Simulation summary

Compound; Symmetry; Case; Theory; Remark; Result
NH3/RhAl(110), Al/Rh-terminated surface; -; lateral cell area: 1.01 nm²; rev-vdW-DF2; -; "work function Φ at 1.0 nm⁻² 4.13 eV; mean atoms-in-molecules (Bader) net charge per adsorbate at 1.0 per square nanometre -0.05 e; work function Φ at 2.0 nm⁻² 3.45 eV; mean atoms-in-molecules (Bader) net charge per adsorbate at 2.0 per square nanometre 0.11 e; work function Φ at 3.0 nm⁻² 3.04 eV; mean atoms-in-molecules (Bader) net charge per adsorbate at 3.0 per square nanometre 0.01 e"
adlayer of RuCp on Ru(0001); -; lateral cell area: 1.59 nm²; rev-vdW-DF2; a forced packing, past saturation; "work function Φ at 5.0 nm⁻² 4.00 eV; mean atoms-in-molecules (Bader) net charge per adsorbate at 5.0 per square nanometre -0.04 e"
Ir(111), with a quarter layer of O in fcc hollows (2×2), after adsorbing 7.9 Cl per nm²; -; 1.02 nm² cell; rev-vdW-DF2//r2SCAN+rVV10; r2SCAN+rVV10 missed its lab check on level shifts; "E_vac − EF 6.06 eV; work function shift with respect to the unmodified surface 0.22 eV"
an adlayer of SiH on Si-terminated ZrSi2(021) (axes c < a < b); -; 0.92 nm² cell; rev-vdW-DF2; lies above a mixture of thinner and denser layers in rev-vdW-DF2; "work function Φ at 4.4 nm⁻² 4.55 eV; mean atoms-in-molecules (Bader) net charge per adsorbate at 4.4 per square nanometre -0.16 e"
ruthenium monoaluminide (RuAl); Pm-3m, cubic; freestanding 2.95 nm (110) film, thickness: 14 atomic layers, adsorbate: N (ordered, top side only), coverage: 7.9 atoms/nm²; RPBE on rescaled r2SCAN geometries; this method missed its lab check on elements' work functions; work function Φ averaged over both faces 5.08 eV
one Ir atom on free-standing pristine graphene, at 2% biaxial tension; -; adsorbed state, 72-atom supercell of the sheet; r2SCAN+rVV10; -; Φ (atom side) 4.27 eV
an adlayer of CH on Ni(111); -; 0.85 nm² cell; rev-vdW-DF2; -; "work function Φ at 18.9 nm⁻² 2.94 eV; mean atoms-in-molecules (Bader) net charge per adsorbate at 18.9 per square nanometre -0.29 e"
O-covered NiAl(110) surface with Al/Ni termination (atomic O adlayer); -; lateral cell area: 0.94 nm²; rev-vdW-DF2; -; "work function Φ at 1.1 nm⁻² 4.96 eV; mean atoms-in-molecules (Bader) net charge per adsorbate at 1.1 per square nanometre -1.53 e; work function Φ at 4.3 nm⁻² 5.17 eV; mean atoms-in-molecules (Bader) net charge per adsorbate at 4.3 per square nanometre -1.53 e; work function Φ at 8.5 nm⁻² 5.76 eV; mean atoms-in-molecules (Bader) net charge per adsorbate at 8.5 per square nanometre -1.51 e"
cobalt monosilicide (CoSi); P213, cubic; freestanding 1.1 nm (100) film, 20-atomic-layer slab, both surfaces Co/Si-terminated and cut 0.87 Å above the next Co/Si layer, ordered F adlayer on the top surface at 5.2 atoms/nm²; DFT (r2SCAN); "this method missed its lab check on elements' work functions; magnetic here, unlike the bulk, perhaps spuriously"; work function Φ averaged over both faces 5.25 eV
titanium monosilicide (TiSi); Pnma, orthorhombic; freestanding 0.91 nm (010) film, 5 ML thick; RPBE on rescaled r2SCAN geometries; this method missed its lab check on elements' work functions; electron work function 3.79 eV
NiSi; Pnma; free-standing 1.28 nm thick (100) film, 20 atomic layers, both faces Si-terminated and cut 0.87 Å above the next Ni layer; RPBE on rescaled r2SCAN geometries; this method missed its lab check on elements' work functions; electron work function 4.74 eV
fully strained (unrelaxed in-plane) epitaxial Zr layer on Mo(100); -; 3 monolayers; r2SCAN+rVV10; the slab's magnetism may be an artefact; "work function, φ 4.10 eV; minimum first-layer–substrate Mo distance 2.89 Å; top-layer spin magnetic moment per atom (Hirshfeld, absolute value) 0.57 Bohr magnetons; top-layer d-band centroid relative to the Fermi energy 1.50 eV"